When cubic RbF(100)/cubic Na$_{2}$S(111), lattice match 2 is calculated with r²SCAN+rVV10 with HSE06 band edges, the VBO (film − the substrate) is -3.70 eV and the CBO (film − the substrate) is 0.457 eV. We ran r²SCAN+rVV10 with HSE06 band edges on orthorhombic InGaN$_{2}$(010) [wurtzite (10-10)]/orthorhombic AlGaN$_{2}$(100) [wurtzite (11-20)] and found that its VBO (film − the substrate) is 0.433 eV and its CBO (film − the substrate) is -2.36 eV. We ran r²SCAN+rVV10 with HSE06 band edges on cubic ZnSe(110)/orthorhombic Sr$_{2}$Nb$_{2}$O$_{7}$(010) and found that its VBO (film − the substrate) is 2.95 eV and its CBO (film − the substrate) is 1.24 eV. When cubic BaF$_{2}$(110)/hexagonal GaS(0001) is calculated with r²SCAN+rVV10 with HSE06 band edges, the VBO (film − the substrate) is -2.29 eV and the CBO (film − the substrate) is 4.26 eV. When orthorhombic KO(111)/trigonal PtS$_{2}$(0001) is calculated with r²SCAN+rVV10 with HSE06 band edges, the VBO (film − the substrate) is -0.0538 eV and the CBO (film − the substrate) is 2.98 eV. When rock-salt NaI(110)/rhombohedral RbYS$_{2}$(10-14) is calculated with r²SCAN+rVV10 with HSE06 band edges, the VBO (film − the substrate) is -0.437 eV and the CBO (film − the substrate) is 0.811 eV. When rock-salt LiI(110)/orthorhombic MgB$_{4}$(101), lattice match 3 is calculated with r²SCAN+rVV10 with HSE06 band edges, the VBO (film − the substrate) is -2.43 eV and the CBO (film − the substrate) is 1.86 eV. When tetragonal SnF$_{4}$(001)/tetragonal CaHI(001) is calculated with r²SCAN+rVV10 with HSE06 band edges, the VBO (film − the substrate) is -5.61 eV and the CBO (film − the substrate) is -3.98 eV.